Simulation summary

At the ωB97X-D3(BJ) level, the gas-phase reaction MoH2Cp2 + cyclo[OSiH2OSiH2] → MoH(OSiH2OSiH3)Cp2 (second reactant: a molecular model of a siloxane ring of two Si; surface modeled: silica) shows a Mo-H distance (broken bond, in the product) of 4.38 Å, a Mo-H Mayer bond order (broken bond, in the product) of 0.00, a Mo-O distance (new bond in the product) of 2.07 Å, a Mo-O Mayer bond order (new bond in the product) of 0.63, a Si-H distance (new bond in the product) of 1.49 Å and a Si-H Mayer bond order (new bond in the product) of 0.94.
At the ωB97X-D3(BJ) level, the gas-phase protolysis MoH2Cp2 + CH3OH → MoH(CH3O)Cp2 + H2 shows a Mo-H distance (reacting bond in the first reactant) of 1.67 Å, a Mo-H Mayer bond order (reacting bond in the first reactant) of 0.84, a Hirshfeld charge on the Mo in the first reactant of 0.35 e, a H-O distance (reacting bond in the second reactant) of 0.96 Å and a H-O Mayer bond order (reacting bond in the second reactant) of 0.98.
At the ωB97X-D3(BJ) level, the gas-phase ligand exchange MoO2F2 + SiH2Cl2 → MoH(O)2F + SiHCl2F shows a Mo-H distance (new bond in the first product) of 1.70 Å, a Mo-H Mayer bond order (new bond in the first product) of 0.93, a Hirshfeld charge on the Mo in the first product of 0.97 e, a Si-F distance (new bond in the second product) of 1.59 Å, a Si-F Mayer bond order (new bond in the second product) of 1.15 and a Hirshfeld charge on the Si in the second product of 0.43 e.
According to DFT (r2SCAN), a pair of substitutional molybdenum (replacing copper) and interstitial hydrogen atoms in cubic copper in Fm$\bar{3}$m (periodic simulation cell of 108 sites) has a Mo-H distance (in the most stable configuration found) of 1.87 Å.
At the ωB97X-D3(BJ) level, the product complex of the gas-phase abstraction MoH2Cp2 + Cl → MoHCp2 + HCl (doublet spin state) shows a Mo-H distance (bond that the reaction breaks) of 2.59 Å, a Mo-H Mayer bond order (bond that the reaction breaks) of 0.07, a Cl-H distance (bond that the reaction forms) of 1.32 Å and a Cl-H Mayer bond order (bond that the reaction forms) of 0.88.
At the ωB97X-D3(BJ) level, the metathesis reaction MoO$_2$I$_2$ + SiH(CH$_3$)$_3$ → MoH(O)$_2$I + SiI(CH$_3$)$_3$ in the gas phase shows a Mo-H distance (new bond in the first product) of 1.70 Å, a Mo-H Mayer bond order (new bond in the first product) of 0.93, a Hirshfeld charge on the Mo in the first product of 0.79 e, a Si-I distance (new bond in the second product) of 2.45 Å, a Si-I Mayer bond order (new bond in the second product) of 1.06 and a Hirshfeld charge on the Si in the second product of 0.35 e.
According to ωB97X-D3(BJ), the transition state of the gas-phase reaction MoH2Cp2 + cyclo[OSiH2OSiH2] → MoH(OSiH2OSiH3)Cp2 (singlet path; second reactant: a molecular model of a siloxane ring of two Si; surface modeled: silica) has a Mo-H distance (breaking bond) of 2.17 Å, a Mo-H Mayer bond order (breaking bond) of 0.23, a Si-O distance (breaking bond) of 2.55 Å, a Si-O Mayer bond order (breaking bond) of 0.16, a Mo-O distance (forming bond) of 2.73 Å and a Mo-O Mayer bond order (forming bond) of 0.20.
According to ωB97X-D3(BJ), the transition state of the gas-phase ligand exchange MoH2Cp2 + SiH2I2 → MoHCp2I + SiH3I (via the spin-singlet route) has a Mo-H distance (breaking bond) of 2.21 Å, a Mo-H Mayer bond order (breaking bond) of 0.19, a Si-I distance (breaking bond) of 2.94 Å, a Si-I Mayer bond order (breaking bond) of 0.46, a Mo-I distance (forming bond) of 3.48 Å and a Mo-I Mayer bond order (forming bond) of 0.30.
According to ωB97X-D3(BJ), the transition state of the gas-phase reaction MoH2Cp2 + SiH3OH → MoH(OSiH3)Cp2 + H2 (singlet path; second reactant: a molecular model of a lone silanol, in its smallest model; surface modeled: silica) has a Mo-H distance (breaking bond) of 2.30 Å, a Mo-H Mayer bond order (breaking bond) of 0.25, a H-O distance (breaking bond) of 1.68 Å, a H-O Mayer bond order (breaking bond) of 0.05, a Mo-O distance (forming bond) of 2.72 Å and a Mo-O Mayer bond order (forming bond) of 0.22.